Calculations on gaseous TiEtCl (name: chloro(ethyl)titanium) with CCSD(T)//ωB97X-D3(BJ) (remark: not checked against measurements; not a one-electron transition, so may not be a spectrum's first strong band) yield an ionization energy without geometry relaxation of 7.09 eV.